Computed values

Calculations on B₆CeCo₁₂ [R-3m] with r2SCAN meta-GGA yield a ΔE<sub>f</sub> of -0.26 eV/atom.
Calculations on La3Sc5 [Cmmm] with r2SCAN meta-GGA yield a ΔE<sub>f</sub> of 0.10 eV/atom.
With r2SCAN+rVV10, we obtain for RaYAgTe3 [Cmcm] a ΔE<sub>f</sub> of -1.47 eV/atom.
Calculations on RbSrZnF<sub>6</sub> [Imma] with r2SCAN meta-GGA yield a ΔE<sub>f</sub> of -2.96 eV/atom.
Calculations on Sc<sub>5</sub>Ge<sub>4</sub> [Pnma] with r2SCAN meta-GGA yield a ΔE<sub>f</sub> of -0.93 eV/atom.
With r2SCAN meta-GGA, we obtain for Ni4Zn3Ga [Pmma] a ΔE<sub>f</sub> of -0.29 eV/atom.
With r2SCAN+rVV10, we obtain for InAl<sub>2</sub>Br<sub>8</sub> [C2/m] a ΔE<sub>f</sub> of -1.10 eV/atom.
With r2SCAN+rVV10, we obtain for Sr<sub>2</sub>RhBiN [P4/mmm] a ΔE<sub>f</sub> of -0.75 eV/atom.
With r2SCAN+rVV10, we obtain for Rb<sub>2</sub>TcI<sub>2</sub>Br<sub>4</sub> [C2/m] a ΔE<sub>f</sub> of -1.18 eV/atom.
Calculations on BiAlS3 [P21/c] with r2SCAN+rVV10 yield a ΔE<sub>f</sub> of -0.81 eV/atom.
With r2SCAN meta-GGA, we obtain for Ti<sub>4</sub>Rh<sub>5</sub>Pt<sub>4</sub> [I4/m] a ΔE<sub>f</sub> of -0.84 eV/atom.
With r2SCAN meta-GGA, we obtain for MgTiZn<sub>4</sub> [Pmmm] a ΔE<sub>f</sub> of -0.18 eV/atom.